Simulation summary

Calculations on a Cl atom (bonded to Ti, and to Al of the surface; Cl-Ti 2.47 Å, Cl-surface Al 2.27 Å) of intact adsorbed TiCl4 on clean α-Al<sub>2</sub>O<sub>3</sub>(0001) (0.73 nm⁻² coverage) with r2SCAN+rVV10 (remark: partly dissociated, with a bond stretched by over 18%) yield a perpendicular height above the outermost heavy atom of the adsorbate-free substrate of 2.5 Å.
With r2SCAN+rVV10, we obtain for a W atom (in Cl4W; bonded to 4 Cl, and to 2 Ru and 2 Al of the surface) of reacted WCl6 (split into Cl4W (on Al and Ru) and 2 × Cl (on Al and Ru)) on bare RuAl(110) (coverage 1.00 per nm²) (remark: other products may be lower) a perpendicular height above the outermost heavy atom of the adsorbate-free substrate of 2.2 Å.
Calculations on a C atom (in C10H24MoN3; bonded to N and 3 C; C-N 1.49 Å, C-C 1.53 to 1.54 Å) of the adsorbed product of the step O-H* + Mo(NtBu)2(NMe2)2 → O-Mo(NtBu)2(NMe2)* + HNMe2 on hydroxylated monoclinic HfO<sub>2</sub> (-111) facet with 2.3 terminal OH and 2.3 μ-OH groups per nm² (0.76 nm⁻² coverage) with r2SCAN+rVV10 (remark: the product may have lower forms) yield a perpendicular height above the outermost heavy atom of the adsorbate-free substrate of 1.8 Å.
Calculations on a Hf atom (in C8H12HfNO2; bonded to N, 2 O and 5 C, and to O of the surface) of the adsorbed product of the step O-Hf(C5H5)(NMe2)2* + HCOOH → O-Hf(C5H5)(NMe2)(O2CH)* + HNMe2 (earlier: HfCp(NMe2)3 binds at O-H and loses NMe2 as HNMe2) on α-cristobalite SiO<sub>2</sub>(101) slab with single (Q3) silanols at a coverage of 4.9 nm⁻² (0.61 nm⁻² coverage) with r2SCAN+rVV10 (remark: the product may have lower forms) yield a perpendicular height above the outermost heavy atom of the adsorbate-free substrate of 1.7 Å.